1. CH$_{2}$OH adsorbed on the Mo(321) surface: rev-vdW-DF2 (remark: this method missed its lab check) formation energy relative to CH$_{4}$(g), H$_{2}$O(g) and H$_{2}$(g) 0.30 eV
2. CH$_{3}$C(C)CH$_{2}$ adsorbed on the Ru(10$\bar{1}$5) surface: RPBE//rev-vdW-DF2 (remark: the same calculation in rev-vdW-DF2 missed its lab check) formation energy w.r.t. CH$_{4}$(g) + H$_{2}$(g) 3.76 eV
3. amorphous InGaZnO$_{4}$ with one O atom replaced by N, at an O site originally bonded to In at 2.05 Å, In at 2.06 Å, In at 2.12 Å, Fermi level at the conduction band minimum, against ½N2 and ½O2: r2SCAN meta-GGA (remark: a learned potential made the glass; not checked against measurements, and a related check on crystals missed; one site in one model; includes a lasting rearrangement of the glass) E$_{f}$ (q = +1) 5.78 eV